Simulation summary

adsorbate-free Rh (111) facet, surface Rh atom (bonded to H and 9 Rh, and to C of the adsorbate; level with the adsorbate-free surface's top heavy atom) beside intact adsorbed MgCp2, adsorbed at an areal density of 1.01/nm² by PBEsol ΔSCF on r2SCAN+rVV10 geometries (remark: its lab check passed, but had no case like this; partly dissociated, with a bond stretched by over 18%; at best metastable, as a reacted form is lower) → core-level Rh 3d5/2 binding energy (from the Fermi level, calibrated to one measured line) 306.92 eV, core-level Rh 3d5/2 binding-energy shift (relative to the substrate's own line) -0.30 eV